{"formula": "beryllium bromide (BeBr₂)", "sg": "C2/c, no. 15", "case": "substitutional Ag on the Be site, site fraction 1/10", "xc": "PBE+D3(BJ)", "substitution energy E_sub [eV]": 3.1}